Within MACE-MPA-0 (machine-learned potential), LaPtSbO6 (space group P312) (+1.6% biaxial strain in the (0001) plane, other dimensions held) is found to have an E(ε) − E(0) of 7.049 meV per atom and an average of the two in-plane principal stresses (tension taken as positive) of 4.805 GPa.

Ge1 Na1 P1 (space group P3m1) was studied in PET-MAD-S 1.6+D3(BJ) (machine-learned potential), where its polycrystalline shear modulus in the Voigt-Reuss-Hill approximation equals 34.13 GPa, its Young's modulus E in the Hill approximation equals 82.57 GPa, its elastic modulus C11 equals 113.4 GPa, its elastic modulus C12 equals 27.59 GPa, its elastic modulus C13 equals 17.35 GPa and its elastic modulus C33 equals 82.39 GPa.

Al5 As3 Ga1 P3 (space group P3m1) was studied in PBEsol, where its CBM effective mass equals 0.35 m0.

Al5 In1 N4 Sb2 (space group R3) was studied in PBEsol, where its N(E) within ~0.4 eV of E_F equals 0.091 states/eV per atom, its polycrystalline shear modulus in the Voigt-Reuss-Hill approximation equals 29.27 GPa, its Young's modulus E in the Hill approximation equals 78.72 GPa, its elastic modulus C11 equals 153.8 GPa, its elastic modulus C12 equals 66.83 GPa and its elastic modulus C13 equals 48.99 GPa.

Within optB88-vdW, Sc2InGaN4 (space group R3m) (remark: doubtful: it includes the strain energy of another functional's geometry) is found to have a formation energy from the elements of -1.0 eV/atom.

Within PBEsol, Mg3 Nb1 O8 Sb1 (space group R3m) (remark: doubtful) is found to have a hole eff. mass (directional harmonic avg.) of 1.249 m0.

Ir4 La1 Y1 (space group F-43m) was studied in SevenNet-0 (machine-learned potential), where its polycrystalline shear modulus in the Voigt-Reuss-Hill approximation equals 33.74 GPa, its Young's modulus E in the Hill approximation equals 95.24 GPa, its elastic modulus C11 equals 208.5 GPa, its elastic modulus C12 equals 164.6 GPa, its elastic modulus C44 equals 44.98 GPa and its VRH Poisson's ratio equals 0.411.

Within r2SCAN, Br6 Nb1 V1 (space group I4/mmm) is found to have a net magnetic moment μ of 0.0 μB/atom.

Within r2SCAN, Cd2 Mg1 O4 Zn1 (space group Amm2) is found to have a formation energy from the elements of -1.7 eV/atom.

Pb3SnS4 (space group R-3m) (at 4 GPa) was studied in HSE06, where its atomic volume equals 25 Å^3/atom.

CdSO4 (space group Cmcm) was studied in PBEsol, where its polycrystalline shear modulus in the Voigt-Reuss-Hill approximation equals 27.74 GPa, its Young's modulus E in the Hill approximation equals 72.14 GPa, its VRH Poisson's ratio equals 0.300, its speed of sound (longitudinal, polycrystalline) equals 4.715 km s⁻¹ and its speed of sound (shear waves, polycrystal) equals 2.518 km s⁻¹.

Ga2 O1 Y4 (space group I4/mmm) was studied in HSE12 (remark: doubtful: the average over energy may be far from the value at the Fermi level itself, and can even change the other way), where its N(E) within ~0.2 eV of E_F equals 0.127 states/eV per atom.

Within HSEsol, ordered Hf0.5Zr0.5O2 (space group P2/c) is found to have a calculated electronic band gap of 5.7 eV.

Within r2SCAN+rVV10, Ge1 Ni7 (space group Fm-3m) (+3.6% (001) biaxial strain, out-of-plane dimension fixed) is found to have a N(E) within ~0.2 eV of E_F of 0.833 states/eV per atom, a spin polarization near the Fermi level of -59.70 %, a maximum local spin moment of 0.870 μB, an E(ε) − E(0) of 36.88 meV per atom and an average of the two in-plane principal stresses (tension taken as positive) of 14.02 GPa.

Within LDA, As2 Ba1 Ca1 Mg2 P2 Sr2 (space group Cm) is found to have a formation energy from the elements of -1.1 eV/atom.

Within r2SCAN, Mg4 S1 Se2 Te1 (space group P-4m2) (uniaxial strain ε = -0.8% along [110]) is found to have an atomic volume of 27 Å^3/atom.

Within LDA, C3 Ge7 (space group Imm2) is found to have a N(E) within ~0.2 eV of E_F of 0.125 states/eV per atom.

Within PBEsol, Al1 B1 Ga1 P3 (space group P3m1) is found to have a formation energy from the elements of -0.2 eV/atom.

Li1 Ru1 Si1 Ta1 (space group F-43m) was studied in HSE06, where its calculated electronic band gap equals 1.1 eV.

Within GFN1-xTB (tight binding), Zr3S2Se4 (space group R3) (at 0.5 GPa) (remark: doubtful: it relaxed to a cell whose proportions differ from the given one's by over 8%) is found to have a minimum optical phonon frequency ω_min at the Γ point (imaginary modes negative) of 49.66 cm-1.

Within optPBE-vdW, BaTiN2 (space group P4/nmm) (remark: without LO-TO splitting) is found to have a maximum zone-center phonon frequency (no LO-TO splitting) of 768 cm-1.

Within r2SCAN, KRhTe2 (space group P-3m1) is found to have a calculated electronic band gap of 0.7 eV.

Within PET-OMat-S (machine-learned potential), Ba1 Cd1 Zn1 (space group C2/m) (remark: without LO-TO splitting) is found to have a maximum zone-center phonon frequency (no LO-TO splitting) of 111 cm-1.

Mn5Fe (space group P-62m) (+3.38% shear strain between [11-20] and [1-100]) was studied in optB88-vdW, where its N(E) within ~0.2 eV of E_F equals 1.299 states/eV per atom.